Calculated properties

When a C atom (in C4H10AlO; bonded to H, O and 2 C) of reacted AlMe2(OiPr) (split into C4H10AlO (on Ru) and CH3 (on Ru)) on pristine ruthenium (0001) substrate (at a coverage of 0.99/nm²) is calculated with RPBE ΔSCF on r²SCAN+rVV10 geometries (remark: not checked against measurements; other products may be lower), the core-level C 1s binding-energy shift (relative to C bonded to H, O and 2 C in gaseous AlMe2(OiPr), after adding the adsorbate-free surface's work function) is -1.00 eV.

We ran r²SCAN ΔSCF on r²SCAN+rVV10 geometries on a C atom (in C3H5O2; bonded to 2 H and 2 C) of reacted EtCOOH (split into C3H5O2 (on Zr) and H (on O)) on monoclinic ZrO$_{2}$(-111) hydroxylated to 4.5 bridged OH groups/nm² (at a coverage of 0.75/nm²) (remark: not checked against measurements; other products may be lower) and found that its core-level C 1s binding-energy shift (relative to C bonded to 2 H and 2 C in gaseous EtCOOH) is -1.56 eV, its initial-state part of the C 1s shift (relative to C bonded to 2 H and 2 C in gaseous EtCOOH) is -0.30 eV and its final-state (screening) part of the C 1s shift (relative to C bonded to 2 H and 2 C in gaseous EtCOOH) is -1.26 eV.

When a C atom (bonded to 3 H and Si; one of 3 alike) of intact adsorbed SiMe3Cl on Ir(111)-(2×2) with 0.25 ML of O in fcc sites (at a coverage of 0.98/nm²) is calculated with r²SCAN ΔSCF on r²SCAN+rVV10 geometries (remark: not checked against measurements; at best metastable, as a reacted form is lower; the hole is probably overscreened in this small cell), the ΔBE(C 1s) vs. C bonded to 3 H and Si in Me3SiCl(g) after adding Φ of the adsorbate-free surface is -0.36 eV and the final-state (screening) part of the C 1s shift (relative to C bonded to 3 H and Si in gaseous SiMe3Cl, after adding the adsorbate-free surface's work function) is -1.47 eV.

When a pair made of C at the O position and Si at the Hf position in baddeleyite-type hafnium oxide (charge +2, on the O site with 3 Hf at 2.04 to 2.14 Å, atom: C with 2 O at 1.44 to 1.48 Å, 1 Si at 1.84 Å and 1 Hf at 2.41 Å, part of the defect) is calculated with HSE06 ΔSCF on r²SCAN geometries (remark: such values missed their lab check), the C 1s core-level binding energy shift relative to interstitial C in charge state +4 is -6.41 eV.

We ran r²SCAN ΔSCF on r²SCAN+rVV10 geometries on a C atom (in C10H11HfO; bonded to H, 2 C and Hf; one of 10 alike) of the adsorbed product of the step O-Hf(C5H5)2Cl* + H2O → O-Hf(C5H5)2(OH)* + HCl (earlier: HfCp2Cl2 binds at O-H and loses Cl as HCl) on α-cristobalite SiO2(101) with 4.9 single silanols per nm² (coverage 0.61 per nm²) (remark: not checked against measurements; the product may have lower forms) and found that its core-level C 1s binding-energy shift (relative to C bonded to H, 2 C and Hf in gaseous HfCp2Cl2) is -0.23 eV, its initial-state part of the C 1s shift (relative to C bonded to H, 2 C and Hf in gaseous HfCp2Cl2) is 0.34 eV and its final-state (screening) part of the C 1s shift (relative to C bonded to H, 2 C and Hf in gaseous HfCp2Cl2) is -0.57 eV.

When a C atom (in C9H24HfN3; bonded to 3 H and N; one of 3 alike) of the adsorbed product of the step Si-H* + Hf(NEtMe)4 → Si-Hf(NEtMe)3* + HNEtMe on H/Si(111) (1 ML, one H on each top Si) (at a coverage of 0.87/nm²) is calculated with HSE06 ΔSCF on r²SCAN+rVV10 geometries (remark: not checked against measurements; the product may have lower forms), the C 1s core-level shift relative to C bonded to 3 H and one N in gas-phase Hf(NEtMe)4 is -0.12 eV.

We ran HSE06 ΔSCF on r²SCAN+rVV10 geometries on a C atom (in C2H6N; bonded to 3 H and N; one of 2 alike) of the adsorbed product of the step SiMe3(NMe2) → SiMe3* + NMe2* on clean AlN(10-10) (at a coverage of 1.08/nm²) (remark: not checked against measurements; the product may have lower forms) and found that its C 1s core-electron binding energy (CEBE) relative to that of C with 3 H and one N as bonded neighbours in the free Me3SiNMe2 molecule is -1.21 eV.

We ran HSE06 ΔSCF on r²SCAN+rVV10 geometries on a C atom (in C2H4O; bonded to 3 H and C) of reacted MeCHO (bonded to the surface, from which H2O came loose) on amorphous Al$_{2}$O$_{3}$ surface at a coverage of 7.2 OH per nm² (at a coverage of 0.90/nm²) (remark: not checked against measurements; one small patch, and a learned potential made the glass; the surface is metastable, as it has a lower form; other products may be lower) and found that its core-level C 1s binding-energy shift (relative to C bonded to 3 H and C in gaseous MeCHO) is -1.65 eV.

We ran PBEsol ΔSCF on r²SCAN geometries on a substitutional In atom in cubic diamond (carbon) (charge -1, atom: C with 3 C at 1.49 Å and 1 In at 1.90 Å, 1.9 Å from the defect) (remark: such values missed their lab check) and found that its E$_{B}$(C 1s) − E$_{B}$(C 1s, perfect crystal) is -2.90 eV.

When a C atom (bonded to 1 C at 1.67 Å and 3 Si at 1.93 to 1.94 Å; bonded to the added C; 5.9 Å into the 4H-SiC from the interface at the C face (000-1) of 4H-SiC) at C on Si's site (charge 0; 6.4 Å into the 4H-SiC from the interface at the C face (000-1) of 4H-SiC) in a stack of 4H-SiC/SiO$_{2}$ heterostructure formed on the polar faces is calculated with PBEsol ΔSCF on HSE06 geometries (remark: atoms' shifts narrowly missed their lab check; one small model of the interface), the C 1s binding energy shift with respect to the same atom without the defect is 0.64 eV, the initial-state contribution to the C 1s core-level shift relative to the same atom without the defect is 0.76 eV and the final-state contribution to the C 1s core-level shift relative to the same atom without the defect is -0.12 eV.

We ran r²SCAN ΔSCF on r²SCAN+rVV10 geometries on a C atom (bonded to 3 H and C) of intact adsorbed RuCpEt(CO)2 on pristine molybdenum (110) substrate (at a coverage of 0.89/nm²) (remark: not checked against measurements) and found that its core-level C 1s binding-energy shift (relative to C bonded to 3 H and C in gaseous RuCpEt(CO)2, after adding the adsorbate-free surface's work function) is -0.88 eV, its initial-state part of the C 1s shift (relative to C bonded to 3 H and C in gaseous RuCpEt(CO)2, after adding the adsorbate-free surface's work function) is 1.03 eV and its final-state (screening) part of the C 1s shift (relative to C bonded to 3 H and C in gaseous RuCpEt(CO)2, after adding the adsorbate-free surface's work function) is -1.91 eV.

When a C atom (bonded to 3 H and C) of intact adsorbed EtSH on hydroxylated anatase TiO2(001), with 4.7 terminal OH per nm² (coverage 0.78 per nm²) is calculated with r²SCAN ΔSCF on r²SCAN+rVV10 geometries (remark: not checked against measurements; the real surface's full reconstruction is left out), the C 1s core-level shift (CLS) with respect to carbon bonded to 3 H and one C in the free ethanethiol molecule is -0.56 eV, the initial-state part of the C 1s shift (relative to C bonded to 3 H and C in gaseous EtSH) is 0.55 eV and the final-state (screening) part of the C 1s shift (relative to C bonded to 3 H and C in gaseous EtSH) is -1.11 eV.

We ran r²SCAN ΔSCF on r²SCAN+rVV10 geometries on a C atom (bonded to 3 H and Ga, and to Ru of the surface; one of 2 alike) of intact adsorbed GaMe3 on bare RuAl(110) (coverage 1.00 per nm²) (remark: not checked against measurements; at best metastable, as a reacted form is lower) and found that its C 1s core-level shift relative to C bonded to 3 H and Ga in gas-phase GaMe3, with the work function of the adsorbate-free surface added is -1.52 eV, its initial-state part of the C 1s shift (relative to C bonded to 3 H and Ga in gaseous GaMe3, after adding the adsorbate-free surface's work function) is 1.14 eV and its final-state (screening) part of the C 1s shift (relative to C bonded to 3 H and Ga in gaseous GaMe3, after adding the adsorbate-free surface's work function) is -2.66 eV.

We ran PBEsol ΔSCF on r²SCAN+rVV10 geometries on a C atom (bonded to 3 H and N; one of 8 alike) of intact adsorbed Sn(NMe2)4 on adsorbate-free (111) surface of CoSi$_{2}$ with Si/Co/Si as its top three atomic layers (at a coverage of 0.91/nm²) (remark: not checked against measurements; partly dissociated, with a bond stretched by over 18%; at best metastable, as a reacted form is lower) and found that its C 1s binding energy shift with respect to C bound to 3 H and one N in gas-phase TDMASn after adding the work function of the adsorbate-free surface is -0.41 eV.